Calculated properties

Crystal & Theory & Remark & E$_f$ [CH$_4$(g)/NH$_3$(g)/H$_2$(g) reference] [eV] \\
\hline
CHC(C)NH on Co/Si-terminated CoSi$_2$(110) & RPBE//rev-vdW-DF2 & the same calculation in rev-vdW-DF2 missed its lab check & 5.09 \\